Calculated properties

amorphous SiO2 with a surface OH concentration of 4.1 × 10¹⁴ cm⁻², etch step (*O)2SiF2 + H(g) → (*O)SiF2• + *OH (H• breaking the Si-O back bond, from the O side; once the site has reacted with 1 HF), 1.45 nm² cell, site where one silicon atom initially has bonds of 1.57 and 1.58 Å to fluorine and 1.60 and 1.61 Å to oxygen and loses the 1.61 Å bond by r2SCAN+rVV10 (remark: one patch of a glass that a learned potential made; one site of one small amorphous model; the surface is metastable, as it has a lower form; charges from the smooth valence density) → Bader charge of the reacting Si atom at the transition state 2.96 e, Bader charge of the reacting O atom at the transition state -1.52 e, Bader charge of the reacting H atom at the transition state 0.25 e